Simulation summary

a CuInP2S6-type monolayer of CuInP2Se6, at -1% biaxial strain, in a form with no polar shift, on the polar form's lattice / r²SCAN (remark: not checked against measurements) / energy relative to the polar form: 134.12 meV per 10-atom cell